First-principles data

When ilmenite TiFeO3 is calculated with r2SCAN+U, under hydrostatic pressure, the bulk modulus is 182 GPa. Experiment gives it a bulk modulus of 177 GPa (ilmenite, isothermal, K' fixed at 4, high-pressure X-ray diffraction).